Simulation summary

perovskite KVF3 (Pm-3m, #221), start: r²SCAN by DFT (r2SCAN) → band gap of the r2SCAN starting point for G0W0 2.27 eV
VSi19CN29H10 (P1, #1), start: r²SCAN by derived from DFT (r2SCAN) → band gap of the r2SCAN starting point for G0W0 0.84 eV
KNaAg2(NO3)2F2 (Imm2, #44) by derived from DFT (r2SCAN) → band gap of the r2SCAN starting point for G0W0 1.84 eV
RbLu(NO3)4 (P-421c, #114), start: r²SCAN by derived from DFT (r2SCAN) → band gap of the r2SCAN starting point for G0W0 4.30 eV
SrPbLaFeO6 (P21), start: r²SCAN by DFT (r2SCAN) → band gap of the r2SCAN starting point for G0W0 0.98 eV
Y2CuFeO5 (Pmn21, #31), start: r²SCAN by DFT (r2SCAN) → band gap of the r2SCAN starting point for G0W0 0.98 eV
Ba3In2F12 (P4/mbm, #127), start: r²SCAN by derived from DFT (r2SCAN) → band gap of the r2SCAN starting point for G0W0 5.66 eV
K2NiF4-type Sr2VO4, start: r²SCAN by DFT (r2SCAN) → band gap of the r2SCAN starting point for G0W0 0.32 eV
Cs4Ag2VPS8 (P1, #1), start: r²SCAN by derived from DFT (r2SCAN) → band gap of the r2SCAN starting point for G0W0 1.36 eV
GaAl(OH)2F4 (Imma, #74) by derived from DFT (r2SCAN) → band gap of the r2SCAN starting point for G0W0 5.54 eV